DD-PBE0 on HSE06 geometries gives the Si_Al–Y_Al pair in α-Al2O3 (space group R-3c) (charge 0, spin 1/2, about C3 symmetry, nucleus: Al with 6 O at 1.77 to 2.11 Å, 2.91 Å from the atom with the most spin, mean of 3 alike) (remark: this charge is never the stable one) an e²qQ/h of ²⁷Al of -8.26 MHz and an atomic spin population (Voronoi partitioning) of -0.001 electrons.

r2SCAN on HSE06 geometries predicts that Zr on Al's site next to a vacancy of N in wurtzite AlN (space group P63mc) (charge -1, spin 1/2, about Cs symmetry, nucleus: Al with 3 N at 1.92 to 1.95 Å, 2.85 Å from the atom with the most spin, mean of 2 alike) has an e²qQ/h of ²⁷Al of -4.78 MHz and an atomic spin population (Voronoi partitioning) of 0.145 electrons.